HSE06 hybrid DFT predicts that F_{i}-As_{N} in hexagonal GaN (q = 0, S = 1/2, approximate Cs symmetry) (remark: this charge is never the stable one) has a summed spin population Σρ(As) of 0.38 electrons, a summed spin population Σρ(F) of 0.12 electrons, a summed spin population Σρ(Ga) of 0.20 electrons and a summed spin population Σρ(N) of 0.29 electrons.
CCSD(T)//ωB97X-D3(BJ) gives the protolysis reaction Al(CH3)2Cl(g) + CH3C(O)OH(g) → Al(CH3C(O)O)(CH3)2(g) + HCl(g) a molar reaction enthalpy Δ_rH at T = 298 K of -50.8 kJ mol⁻¹.
RPBE on r2SCAN geometries gives tungsten impurity atoms dissolved in Ni3Si (Pm-3m) (Δμ_i ≤ 0 and vacancy E_f ≥ 0 as the only bounds on the rich limits, no limits from other compounds) (remark: the same calculation in r2SCAN missed its lab check; this route is in doubt) an equilibrium E_a for Ni-vacancy-assisted diffusion from the ground-state site, Ni-rich of 3.87 eV and an activation energy for Ni-vacancy-mediated diffusion at equilibrium under Si-rich conditions, referenced to the most stable site of 1.50 eV.
RPBE//rev-vdW-DF2 gives CH3CH2O adsorbed on Rh(111) precovered with 1.9 (Cp) per nm² (1.57 nm² cell) (remark: the same calculation in rev-vdW-DF2 missed its lab check on clean surfaces) an E_f [CH4(g)/H2O(g)/H2(g) reference] of 2.60 eV.
transition-state theory on PBEsol with r2SCAN+rVV10's prefactor predicts that Ir single adatom on one-layer WS2, 3% biaxial stretch (remark: the same calculation in r2SCAN+rVV10 missed its lab check on barriers) has a surface-diffusion hop rate per path, lowest-barrier direction, 25 °C of 9.8e-14 s⁻¹, a surface-diffusion hop rate per path, lowest-barrier direction, 100 °C of 1.6e-08 s⁻¹, a surface-diffusion hop rate per path, lowest-barrier direction, 250 °C of 0.015 s⁻¹ and a surface-diffusion hop rate per path, lowest-barrier direction, 400 °C of 29 s⁻¹.
DFT (PBEsol) predicts that the band of the O-H stretch of hydrogen-bonded OH bonded to two Zn (one mode per cell) at the reacting site after the step O-H* + O-WF5* → (O)2WF4* + HF (earlier: WF6 binds at O-H and loses F as HF) on amorphous InGaZnO4 with 6.9 OH per nm² (1.2 nm² cell) (remark: such values missed their lab check in r2SCAN+rVV10; one small patch, and a learned potential made the glass; the product may have lower forms) has a vibrational frequency in the harmonic approximation of 3405 cm^-1.
r2SCAN meta-GGA gives In at the (11-24)[1-100] symmetric tilt grain boundary in hcp Ru (one solute atom per 0.65 nm²) (remark: only its sign was checked against measurements; the host has moments that may be an artifact) a solute-induced change in the work of separation per solute atom in the Rice-Wang model, lowest-energy site on either fracture surface (negative = embrittling) of -1.69 eV and a ΔW_sep (solute at its lowest-energy fracture-surface site) of -0.42 J/m2.
PBEsol on HSE06 geometries gives Al on Hf's site next to Nb on Hf's site in monoclinic HfO2 (P21/c) (charge +1, spin 1/2, about C1 symmetry, nucleus: O with 3 Hf at 2.03 to 2.16 Å, 2.94 Å from the atom with the most spin) (remark: a lower, rearranged state exists) a Fermi contact hyperfine coupling a_iso of ¹⁷O of -2.21 MHz, an anisotropic ¹⁷O hyperfine coupling constant b (A∥ = a + 2b) of -6.05 MHz, a C_Q(¹⁷O) of -0.89 MHz and a net spin within the atom's Voronoi cell of 0.037 electrons.
optB88-vdW//rev-vdW-DF2 predicts that the reaction CH3F* → CH3* + F* on Al/Cu-terminated θ-CuAl2(101) (remark: the same calculation in rev-vdW-DF2 missed its lab check) has an activation barrier relative to the adsorbed reactant of 0.37 eV and an E_TS relative to the gas-phase reactant of 0.11 eV.
r2SCAN+rVV10 predicts that the reaction W-O + H2O → W-OH + H-O of one molecule with one W-O bond in a-WO3 (at one 1.69 Å bond picked as typical, with the attacked W bonded to 5 O, and the leaving O to 1 W, at the transition state) (remark: a learned potential made the glass; its cells are open ones, with large voids; the attacked bond doesn't fully break) has an imaginary normal-mode frequency with the remainder of the glass matrix immobilized of 1226 cm^-1, a d(W–O) between the attacked and leaving atoms of 1.81 angstrom, a distance from the molecule-derived O to the attacked W site of 2.11 angstrom, an internuclear distance r from the transferred H to the O of the attacking molecule of 1.29 angstrom and an O···H distance (leaving atom to transferred atom) of 1.17 angstrom.
LC-ωPBE-D3(BJ)/SMD//B3LYP-D4 predicts that the aqueous cleavage of the Si-N bond of SiF3-N(SiH3)2 (a cluster model of silicon nitride) by HF2⁻ (2 further explicit waters, etchant at 1 mol/L, associative path) (remark: this method missed its lab check) has a ΔG(separated reactants → reactant complex) at 25 °C of 24.9 kJ mol⁻¹, a Gibbs free energy of the first transition state (Si-F bond formation and H transfer) relative to the separated reactants at 25 °C of 27.3 kJ mol⁻¹, a free energy of intermediate 1 (adduct) at 25 °C with respect to the separated reactants of -16.9 kJ mol⁻¹, a free energy of the Si–F bond-forming/H-transfer transition state TS2 at 25 °C relative to the reactants at infinite separation of 11.5 kJ mol⁻¹, a free energy of intermediate 2 (an adduct) with respect to the isolated reactants at 25 °C of 7.1 kJ mol⁻¹ and a Gibbs free energy change at 25 °C from the separated reactants to the third transition state (2 H transfers) of 21.4 kJ mol⁻¹.
RPBE//r2SCAN+rVV10 gives a rearranged form of bare monoclinic ZrO2(001), after replacing 2.8 O per nm² by S (1.07 nm² cell) a ΔV_vac relative to the unmodified surface, referenced to the bulk-like potential in the slab interior of 0.53 eV.
HSE06 ΔSCF on r2SCAN+rVV10 geometries predicts that a C atom (in a molecule with no bond to the surface; bonded to 3 H and N) of intact adsorbed HNEtMe on α-cristobalite SiO2(101) surface with 4.9 single silanol groups per nm² (0.61 nm⁻² coverage) (remark: not checked against measurements; at best metastable, as a reacted form is lower) has a core-level C 1s binding-energy shift (relative to C bonded to 3 H and N in gaseous HNEtMe) of 0.37 eV.
dielectric-dependent range-separated hybrid r2SCAN gives chromium substituting for molybdenum in a free-standing 2H Janus MoSSe single layer (remark: such values missed their lab check) a transition level ε(0/+) measured from the VBM of 0.16 eV, a transition level ε(0/+) measured down from the CBM of 2.43 eV, a Fermi-level position of the +1/0 charge-state transition, with the vacuum level as zero of -6.17 eV, a transition level ε(-/0) measured from the VBM of 1.98 eV, a transition level ε(-/0) measured down from the CBM of 0.61 eV and a Fermi-level position of the 0/-1 charge-state transition, with the vacuum level as zero of -4.35 eV.
r2SCAN+rVV10 predicts that a surface O atom (bonded to 2 Al, and to Cu of the adsorbate; accepting an H bond from O; 0.1 Å below the adsorbate-free surface's top heavy atom) beside the adsorbed product of the step O-H* + [Cu(iPr-amd)]2 → O-Cu2(iPr-amd)* + HiPr-amd (iPr-amd = N,N'-diisopropylacetamidinato) on surface-hydroxylated (0001) α-Al2O3 (areal density of bridging OH = 15.3 nm⁻²) (0.73 nm⁻² coverage) (remark: the product may have lower forms) has a d_min(O–Al) of 1.78 angstrom, a distance from O to its farthest bonded Al neighbor of 1.85 angstrom, an O–Cu bond length to the adsorbate of 1.80 angstrom and an accepted H-bond length (H···acceptor, O donor) of 2.08 angstrom.
TASK gives an O vacancy near the interface of amorphous La2O3 on amorphous SiO2 (3.1 Å into the amorphous La2O3 from interface 1) (remark: one site in one model; the glass itself may hold the carrier; the same calculation in HSE06 missed its lab check) a (0/-1) charge transition level above the VBM of amorphous La2O3 of 4.08 eV and a (-1/-2) charge transition level above the VBM of amorphous La2O3 of 4.77 eV.
r2SCAN ΔSCF on r2SCAN+rVV10 geometries gives a Ru atom (in a molecule with no bond to the surface; bonded to 10 C) of intact adsorbed Ru(EtCp)2 on a-Si3N4 with 4.3 NH2/nm² and 4.3 NH/nm² (0.86 nm⁻² coverage) (remark: its lab check passed, but had no case like this; one small patch, and a learned potential made the glass; the surface is metastable, as it has a lower form; its calibration, in a metal, may not carry over; less sure for a transition metal in a compound) a Ru 3d5/2 binding energy (referenced to the vacuum level of the adsorbate-free surface, calibrated to one measured line) of 284.61 eV.
harmonic transition-state theory on rev-vdW-DF2 predicts that the reaction CH4* → CH3* + H* on Ru/Si-terminated CsCl-type RuSi(110) precovered with 8.2 CH3 per nm² (cell cross-section 0.97 nm^2) (remark: this method missed its lab check on clean surfaces' barriers; the barrier may be too high, as the path starts above the reactants' lowest state; the surface itself rearranges; the layer rearranges into a higher form than its reference, and a lower one may exist) has a log10 of the reactive uptake coefficient at 300 °C, excluding site blocking by the layer of -18.5.
r2SCAN meta-GGA gives Cl trapped at a vacancy in W (Pm-3n) (the lowest of the inequivalent W sites, Cl next to 8 W, including the vacancy's formation, Cl taken from HCl with release of H2) (remark: not checked against measurements) an E_sol (no ZPE) of 5.53 eV and an E_sol (with ZPE) of 5.53 eV.
transition-state theory on rev-vdW-DF2//r2SCAN+rVV10 predicts that the etch step (*Si)Si(OH)3 + HF(g) → *SiH + SiF(OH)3(g) (HF breaking the last Si-Si back bond; once the site has reacted with 2 H2O) on Si(110) with a monolayer of H (one on each outermost Si atom) (supercell cross-section 1.25 nm²) (remark: r2SCAN+rVV10 missed its lab check on barriers) has a log10 of the forward rate per vacant site (s⁻¹) from the gas at a reactant partial pressure of 1 Torr and 25 °C of -15.3, a log10 of the forward rate per vacant site (s⁻¹) from the gas at a reactant partial pressure of 1 Torr and 250 °C of -7.6, a log10 of the forward rate per vacant site (s⁻¹) from the gas at a reactant partial pressure of 1 Torr and 600 °C of -3.4, a decadic logarithm of the barrier-crossing rate constant in s⁻¹ from the adsorbed state at 25 °C of -12.7, a decadic logarithm of the barrier-crossing rate constant in s⁻¹ from the adsorbed state at 250 °C of -2.0 and a decadic logarithm of the barrier-crossing rate constant in s⁻¹ from the adsorbed state at 600 °C of 3.7.
HISS gives interstitial O near the interface of SiO2 on the polar faces of Al0.25Ga0.75N (0.5 Å into the amorphous SiO2 from interface 2, the N face, (000-1), of Al0.25Ga0.75N against SiO2, bonded to 1 Ga + 1 Si at charge +2, bonded to 1 Ga + 1 Si at charge -2) (remark: one site in one model; the defect moves or rebonds away from this site; the same calculation in HSE06 missed its lab check) a thermodynamic charge transition level ε(+1/0) referenced to the Al0.25Ga0.75N valence band maximum of 1.26 eV.
RPBE//rev-vdW-DF2 gives CH3CH(CH3)OH* → CH3CH(CH2)OH* + H* on Mo(110) already carrying 1.7 × 10¹⁴ C6H6/cm² (cell cross-section 1.75 nm^2) (remark: the reactant is unbound in this method, so this means little) an activation barrier relative to the adsorbed reactant of 1.20 eV.
HISS gives Co_{Ti} in anatase TiO2 (net magnetization 2 μB (q = +1), 1 μB (q = 0)) (remark: the same atoms are lower as another defect; a lower electronic state was found; the host also self-traps holes; such values missed their lab check) a vertical photoionisation energy for hole release from charge state +1 of 2.82 eV.
r2SCAN-D4/SMD//B3LYP-D4 predicts that the solution-phase (water) oxidation of the Si-C bond of Si(OH)2F-CH3, a low-k organosilicate cluster model, by ethaneperoxoic acid (explicit solvation by 3 extra H2O, etchant conc. 1 M, nonconcerted oxidation, alternate mechanism to the lowest found) (remark: this method missed its lab check) has a Gibbs free energy barrier at 25 °C (largest rise from the reactants or any preceding minimum) of 93.9 kJ mol⁻¹.
HSE06 on r2SCAN+rVV10 geometries predicts that a 6-layer stack of WSe2 in AbA BcB CaC AbA CaC BcB stacking (stacking listed bottom to top, anions in uppercase) (remark: not checked against measurements) has a calculated electronic band gap of 1.60 eV.
r2SCAN meta-GGA gives Sc_{Si}-N_{C} in 4H-SiC (P63mc) (4H phase, q = 0, C and Si lattice sites with 4 C–Si distances of 1.88–1.90 Å and 4 Si–C distances of 1.88–1.89 Å, respectively) a C Bader charge averaged over 2 atoms located 3.8 Å from the center of the defect of -2.74 e and a Bader charge on a single Si atom at 4.7 Å from the defect centre of 2.71 e.
LAK on r2SCAN geometries predicts that a Ga atom (bonded to 5 O; 4.00 Å from the defect) at interstitial H (charge -1; as H on metal; nearest metals Ga at 1.6 Å, Ga at 2.1 Å, In at 2.9 Å, Ga at 3.0 Å and Ga at 3.0 Å) in amorphous In-Ga-O with In:Ga = 1:5 (remark: such values missed their lab check; a learned potential made the glass; usually not the lowest form at this charge) has a C_Q (e²qQ/h) of ⁷¹Ga of -24.1 MHz.
DFT (PBEsol) gives polar orthorhombic (Pca21) Hf0.5Zr0.5O2 with Be on 3.12% of the cation sites and compensating vacancies on 1.56% of the O sites ((001) film at +2% biaxial strain, one quasi-random Zr16Hf15BeO63 cell, uniform polarization reversal with oxygen crossing the cation planes, through Pbcm) (remark: not checked against measurements) a ferroelectric switching barrier of 148.6 meV per formula unit, a total energy change on polarization reversal with the dopant configuration frozen of 0.4 meV per formula unit and a spontaneous polarization P_s (half the switched charge along c) of 73.2 μC/cm2.
DFT (PBEsol) predicts that B in an interstitial site at the coincidence boundary between TiSi2(001) (C54 phase) and TiN(111) (N-terminated) (area per solute 1.38 nm², commensurate at 7:19 surface cells, twist angle of 4.2°, in-plane strains of -3.1% and -3.6% in TiN, lattice axes labelled a < b < c) (remark: the same calculation in r2SCAN missed its lab check; an idealized interface, with no sites tried inside the TiN; may depend strongly on the coverage; the conductor would break within itself first; the fracture surfaces are metastable) has a Rice-Wang change in cleavage work per impurity atom (negative when embrittling), impurity left on the TiN side of the cleaved interface of -3.05 eV.
HSE06-D3(BJ)//r2SCAN+rVV10 gives the reaction Ca* + 2 F* + pyridine(g) → Ca vacancy + CaF2(py)(g) (py = pyridine) at a top Ca atom (originally bonded to 7 F) on (111) CaF2 surface (1.52 nm^2 surface supercell) (remark: not checked against measurements) a ΔE_rxn per atom removed (overall reaction) of 5.34 eV.
r2SCAN meta-GGA gives vacancy-mediated lithium diffusion in OsAl (Pm-3m) (substitutional on the Al site, paired with V_Al) (remark: in the lowest pair an atom of Os has filled the Al vacancy and left its own site empty) a Q_Bader(Li), lowest-energy state of 0.83 e, a magnetic moment of the lithium atom in the minimum-energy configuration of 0 Bohr magnetons, a defect relaxation volume in the ground state of -2.9 Å³, a closest Li-Os contact in the lowest-energy structure of 2.56 angstrom and a closest Li-Al contact in the lowest-energy structure of 2.91 angstrom.
binary-encounter-Bethe (BEB) theory on G0W0 levels//ωB97X-D3(BJ) gives gaseous TeO2Cl2 (name: dichlorodioxotellurium) (remark: not checked against measurements) a 100 eV total electron ionisation (EI) cross-section of 12.8 Å², a 200 eV total electron ionisation (EI) cross-section of 10.4 Å², a 500 eV total electron ionisation (EI) cross-section of 6.15 Å² and a 1000 eV total electron ionisation (EI) cross-section of 3.74 Å².